Calculated properties

Compound & System & Method & Remark & Position of the +4/+3 defect level above the bixbyite In₂O₃ valence band maximum [eV] \\
\hline
O vacancy with one extra N atom near the interface between (001)-oriented bixbyite In₂O₃ and an amorphous Al₂O₃ overlayer & 4.7 Å past interface 1 into the bixbyite In₂O₃ & HSE06 hybrid DFT & one site in one model; a metastable level; the defect moves or rebonds away from this site; includes a wider rearrangement of the stack; this method missed its lab check & 1.67 \\